DFT results

We ran GGA-PBEsol on Ti2ZrMoC4 in C2/m and found that its cell volume per atom is 10.6 A^3/atom. We ran MACE-MPA-0 (machine-learned potential) on HfW2Ta3N6 in Pmm2 and found that its cell volume per atom is 10.9 A^3/atom.